Calculations on WHgCl<sub>4</sub> (#2) with DFT-HSE06 yield a sizes of the largest moments within atomic spheres (W) of 1.78 μB. With r2SCAN+rVV10, we obtain for PaOBr (#166) an electrons per atom (filled shells, Br 4p) of 5.2 and a band centre from the valence band top (filled shells, Br 4p) of -4.82 eV. Calculations on Sn<sub>2</sub>SbTe (#166) with r2SCAN+rVV10 yield a field gradient Vzz (Te) of 3.00 ×10²¹ V/m² and a field gradient's asymmetry (Te) of 0.00. Calculations on La3Cu4Au2 (C2/m) with DFT-r2SCAN yield a width of hyperbolic range of 0.00 eV and a mean interband ε2 from 800 to 2500 nm of 42. Calculations on La3Cu2AmO8 (P4mm) with DFT-r2SCAN yield a nearest neighbours (Cu–O) of 1.99 Å, a nearest neighbours (Am–O) of 2.33 Å and a nearest neighbours (La–O) of 2.36 Å. With DFT-r2SCAN, we obtain for In<sub>3</sub>AuPd<sub>4</sub>Ba<sub>2</sub> (#115) a plasma frequency of 4.03 eV, a rms Fermi velocity of 5.70 ×10⁵ m/s, a resistivity times mean free path of 18.6 ×10⁻¹⁶ Ω m², a lowest plasma frequency of 2.96 eV, a highest plasma frequency of 4.47 eV and a resistivity times mean free path along best axis of 15.5 ×10⁻¹⁶ Ω m². With DFT-r2SCAN, we obtain for CoSi4 (I4/mmm) (remark: metallic, and in good metals electrons carry most of the heat) a bulk over shear modulus of 1.55, a longitudinal sound speed of 8.40 km/s, a transverse sound speed of 4.95 km/s, a mean sound speed of 5.48 km/s, a Debye temperature of 679 K and a minimum lattice thermal conductivity of 1.8 W/(m K). With DFT-r2SCAN, we obtain for Zr<sub>6</sub>CP<sub>2</sub> (#12) a mean Bader charge (Zr) of 1.02 e, a mean Bader charge (C) of -2.20 e and a mean Bader charge (P) of -1.97 e. With r2SCAN+U+rVV10, we obtain for Ni(NO<sub>3</sub>)<sub>2</sub>·6H<sub>2</sub>O (#2) a formation energy of -0.9 eV per atom. In experiments on it, the formation enthalpy is -2212 kJ/mol for Ni(NO3)2(H2O)6. Calculations on K3GaS3 (P21/c) with r2SCAN+rVV10 yield a volume of 27 Å³ per atom. With DFT-r2SCAN, we obtain for RbAu2Tl2 (C2/m) a resistivity times mean free path along worst axis of 35.8 ×10⁻¹⁶ Ω m². Calculations on Co(C<sub>2</sub>H<sub>8</sub>N<sub>2</sub>)(C<sub>2</sub>O<sub>4</sub>) (#2) with r2SCAN+rVV10 yield an electrons per atom (filled shells, N 2p) of 4.1, a band centre from the valence band top (filled shells, N 2p) of -6.11 eV, an electrons per atom (filled shells, H 1s) of 0.6, a band centre from the valence band top (filled shells, H 1s) of -6.57 eV, an electrons per atom (filled shells, Co 3d) of 7.2 and a band centre from the valence band top (filled shells, Co 3d) of -1.76 eV. With DFT-r2SCAN, we obtain for PuCsO<sub>4</sub> (#14) a magnetic moment of 0.0 μB per atom. Calculations on SrMg2CoGa (P4/mmm) with DFT-r2SCAN yield an absorption of a small sphere in water (400 to 700 nm) of 15 μm²/μm³ and an absorption of a small sphere in water (700 to 1350 nm) of 4.7 μm²/μm³. Calculations on MnMg<sub>2</sub>Lu<sub>3</sub>S<sub>8</sub> (#166) with DFT-r2SCAN yield a nearest neighbours (Mg–S) of 2.42 Å, a nearest neighbours (Mn–S) of 2.54 Å and a nearest neighbours (Lu–S) of 2.64 Å. With DFT-r2SCAN, we obtain for PtPdMo (#62) a nearest neighbours (Pd–Pt) of 2.71 Å and a nearest neighbours (Mo–Pt) of 2.74 Å.